DFT results

| Formula | Case | Method | Remark | Core-level Y 3d binding-energy shift (relative to the same site in the perfect crystal) [eV] | Core-level Y 3d binding-energy shift (relative to the mean over Y's sites in the perfect crystal) [eV] | Initial-state part of the Y 3d shift (relative to the same site in the perfect crystal) [eV] | Final-state (screening) part of the Y 3d shift (relative to the same site in the perfect crystal) [eV] |
|---|---|---|---|---|---|---|---|
| bixbyite yttrium oxide | substitutional Cl on the O site (ClO), charge +1, atom: Y with 5 O at 2.16 to 2.29 Å and 1 Cl at 2.76 Å, 2.8 Å from the defect | r2SCAN ΔSCF | such values missed their lab check, which had only other elements | 0.56 | 0.53 | 0.59 | -0.03 |